Calculated properties

compound & space group & case & theory & result & expt. \\
\hline
Mn2B & Fddd & +3.6% shear strain between [001] and [100] & GGA-PBEsol & average DOS within approximately ±0.4 eV of the Fermi level 0.970 states/eV per atom; strain energy Es 6.008 meV/atom; shear stress τ 6.286 GPa & - \\
TaPd & P4/nmm & - & GGA-PBEsol & average DOS within approximately ±0.2 eV of the Fermi level 0.550 states/eV per atom; avg. Fermi velocity vF 4.489 10⁵ m/s & - \\
Ca3N2 & P-3m1 & - & r²SCAN & calculated electronic band gap 2.2 eV & Ca3N2 (α, anti-bixbyite, Ia-3): band gap = 1.55 eV \\
NaFeP & P4/nmm & - & GGA-PBEsol & atomic volume 16 Å³/atom & - \\